Calculated properties

## reaction 1/2 [Cu(Me-amd)]2(g) + 3/2 N2O(g) → Cu(s) + CH3NC(CH3)NCO(g) + H2(g) + 3/2 N2(g) + 1/2 H2O(g), Me-amd: N,N'-dimethylacetamidinate
rev-vdW-DF2 results
remark: this method missed its lab check, putting depositions too far uphill
reaction energy (electronic): -2.73 eV
reaction free energy ΔG(T = 200 °C, p_i = 1 bar for each gas): -4.51 eV
reaction free energy ΔG(T = 300 °C, p_i = 1 bar for each gas): -4.82 eV
reaction free energy ΔG(T = 400 °C, p_i = 1 bar for each gas): -5.13 eV

## reaction 2 WOF4(g) + 3/4 Si2H6(g) → W(s) + WO2F2(g) + 3/2 SiF4(g) + 9/4 H2(g)
r²SCAN+rVV10//rev-vdW-DF2 results
remark: this method missed its lab check, putting depositions too far uphill
reaction energy (electronic): -4.77 eV
reaction free energy ΔG(T = 200 °C, p_i = 1 bar for each gas): -5.78 eV
reaction free energy ΔG(T = 300 °C, p_i = 1 bar for each gas): -5.97 eV
reaction free energy ΔG(T = 400 °C, p_i = 1 bar for each gas): -6.17 eV

## the reaction Mo(CH2CHCH2)Cp(CO)2(g) + 7 H2(g) → Mo(s) + CH2CCH2(g) + 2 CO(g) + 5 CH4(g)
r²SCAN+rVV10//rev-vdW-DF2 results
remark: this method missed its lab check, putting depositions too far uphill
reaction energy (electronic): -2.76 eV
reaction free energy ΔG(T = 200 °C, p_i = 1 bar for each gas): -2.64 eV
reaction free energy ΔG(T = 300 °C, p_i = 1 bar for each gas): -2.79 eV
reaction free energy ΔG(T = 400 °C, p_i = 1 bar for each gas): -2.90 eV

## reaction 5 TiCpCl3(g) + 24 SiH2Cl2(g) → Ti5Si3(s) + 5 CpH(g) + 21 SiHCl3(g) + 11 H2(g)
r²SCAN+rVV10//rev-vdW-DF2 results
remark: this method missed its lab check, putting depositions too far uphill
reaction energy (electronic): 5.43 eV
reaction free energy ΔG(T = 200 °C, p_i = 1 bar for each gas): 1.72 eV
reaction free energy ΔG(T = 300 °C, p_i = 1 bar for each gas): 1.03 eV
reaction free energy ΔG(T = 400 °C, p_i = 1 bar for each gas): 0.33 eV

## the reaction Ni(acac)2(g) → Ni(s) + 9/2 C(s) + 2 CO2(g) + 7/2 CH4(g), acac: acetylacetonate
optB88-vdW//rev-vdW-DF2 results
remark: this method missed its lab check, putting depositions too far uphill
reaction energy (electronic): -2.71 eV
reaction free energy ΔG(T = 200 °C, p_i = 1 bar for each gas): -5.79 eV
reaction free energy ΔG(T = 300 °C, p_i = 1 bar for each gas): -6.37 eV
reaction free energy ΔG(T = 400 °C, p_i = 1 bar for each gas): -6.93 eV

## the reaction Mo(N(CH3)2)4(g) + 2 SiH4(g) → MoSi2(s) + 4 HN(CH3)2(g) + 2 H2(g)
optB88-vdW//rev-vdW-DF2 results
remark: this method missed its lab check, putting depositions too far uphill
reaction energy (electronic): -2.69 eV
reaction free energy ΔG(T = 200 °C, p_i = 1 bar for each gas): -4.29 eV
reaction free energy ΔG(T = 300 °C, p_i = 1 bar for each gas): -4.68 eV
reaction free energy ΔG(T = 400 °C, p_i = 1 bar for each gas): -5.06 eV

## the reaction ScCp2Cl(g) + 10 SiHCl3(g) → ScSi(s) + 6 SiCl4(g) + 3 SiCl2(g) + 5 C2H2(g) + 9/2 H2(g) + HCl(g)
rev-vdW-DF2 results
remark: this method missed its lab check, putting depositions too far uphill
reaction energy (electronic): 17.59 eV
reaction free energy ΔG(T = 200 °C, p_i = 1 bar for each gas): 11.15 eV
reaction free energy ΔG(T = 300 °C, p_i = 1 bar for each gas): 9.98 eV
reaction free energy ΔG(T = 400 °C, p_i = 1 bar for each gas): 8.80 eV

## the reaction Ir(acac)(CO)2(g) + 1/2 CH3OH(g) → Ir(s) + Hacac(g) + 1/2 HCHO(g) + 2 CO(g), Hacac: acetylacetone (enol), acac: acetylacetonate
r²SCAN+rVV10//rev-vdW-DF2 results
remark: this method missed its lab check, putting depositions too far uphill
reaction energy (electronic): 1.83 eV
reaction free energy ΔG(T = 200 °C, p_i = 1 bar for each gas): 0.21 eV
reaction free energy ΔG(T = 300 °C, p_i = 1 bar for each gas): -0.08 eV
reaction free energy ΔG(T = 400 °C, p_i = 1 bar for each gas): -0.37 eV

## the reaction TiCl4(g) + 5/2 SiH3N(CH3)2(g) → TiSi2(s) + 5/2 CH3NCH2(g) + 1/2 SiCl2(g) + 7/2 H2(g) + 3 HCl(g)
RPBE//rev-vdW-DF2 results
remark: this method missed its lab check, putting depositions too far uphill
reaction energy (electronic): 6.03 eV
reaction free energy ΔG(T = 200 °C, p_i = 1 bar for each gas): 1.85 eV
reaction free energy ΔG(T = 300 °C, p_i = 1 bar for each gas): 1.10 eV
reaction free energy ΔG(T = 400 °C, p_i = 1 bar for each gas): 0.35 eV

## reaction Pt(CH3)3Cp(g) + 8 N2H4(g) → Pt(s) + 8 HCN(g) + 7 H2(g) + 8 NH3(g)
optB88-vdW//rev-vdW-DF2 results
remark: this method missed its lab check, putting depositions too far uphill
reaction energy (electronic): 0.41 eV
reaction free energy ΔG(T = 200 °C, p_i = 1 bar for each gas): -11.24 eV
reaction free energy ΔG(T = 300 °C, p_i = 1 bar for each gas): -13.19 eV
reaction free energy ΔG(T = 400 °C, p_i = 1 bar for each gas): -15.16 eV

## reaction Rh(CH₂CHCH₂)(CO)₂(g) + 3 NH₃(g) → Rh(s) + 3 HCN(g) + 2 CO(g) + 11/2 H₂(g)
r²SCAN+rVV10//rev-vdW-DF2 results
remark: this method missed its lab check, putting depositions too far uphill
reaction energy (electronic): 8.28 eV
reaction free energy ΔG(T = 200 °C, p_i = 1 bar for each gas): 2.95 eV
reaction free energy ΔG(T = 300 °C, p_i = 1 bar for each gas): 2.11 eV
reaction free energy ΔG(T = 400 °C, p_i = 1 bar for each gas): 1.26 eV

## reaction Co(CH2CHCH2)(CO)3(g) + 2 SiH3CH3(g) → CoSi2(s) + 5/2 C2H4(g) + 3 CO(g) + 7/2 H2(g)
r²SCAN+rVV10//rev-vdW-DF2 results
remark: this method missed its lab check, putting depositions too far uphill
reaction energy (electronic): 3.18 eV
reaction free energy ΔG(T = 200 °C, p_i = 1 bar for each gas): -0.85 eV
reaction free energy ΔG(T = 300 °C, p_i = 1 bar for each gas): -1.60 eV
reaction free energy ΔG(T = 400 °C, p_i = 1 bar for each gas): -2.34 eV

## overall reaction NiCl₂(g) + SiH₄(g) = Ni(s) + SiCl₂(g) + 2H₂(g)
optB88-vdW//rev-vdW-DF2 results
remark: this method missed its lab check, putting depositions too far uphill
reaction energy (electronic): -1.52 eV
reaction free energy ΔG(T = 200 °C, p_i = 1 bar for each gas): -2.06 eV
reaction free energy ΔG(T = 300 °C, p_i = 1 bar for each gas): -2.15 eV
reaction free energy ΔG(T = 400 °C, p_i = 1 bar for each gas): -2.25 eV